tungsten (W) (space group Im-3m), ordered alloy with tin at a site fraction x = 1/16 on the tungsten sublattice, W15Sn cell in Pm-3m, no net charge, uniaxial-stress tension in [100], other stress components zero
functional: r2SCAN meta-GGA
d(W–W) (most elongated W–W bond, tensile strain ε = 0%): 3.237 Å
d(W–W) (most elongated W–W bond, tensile strain ε = 1%): 3.272 Å
d(W–W) (most elongated W–W bond, tensile strain ε = 2.5%): 3.326 Å
d(W–W) (most elongated W–W bond, tensile strain ε = 5%): 3.417 Å
d(W–W) (most elongated W–W bond, tensile strain ε = 7.5%): 3.510 Å
d(W–W) (most elongated W–W bond, tensile strain ε = 10%): 3.607 Å